Simulation summary

With r2SCAN+rVV10, we obtain for the band of the antisymmetric Si-C stretch of CH3 bonded to Si (mixed with the rock of CH3 bonded to Si; 2 modes per cell) at the reacting site after the step N-H* + SiMe3(NMe2) → N-SiMe3* + HNMe2 on Si(100)-(2×1) with 0.5 ML NH2 and 0.5 ML H (one of each on every dimer, NH2 all on one side of the row) (cell area 1.2 nm²) (remark: the product may have lower forms) an intensity-weighted ⟨ν̃_harm⟩ of 691 cm⁻¹ and a harmonic wavenumber ν̃ of the deuterated analogue (D instead of H) of 566 cm⁻¹.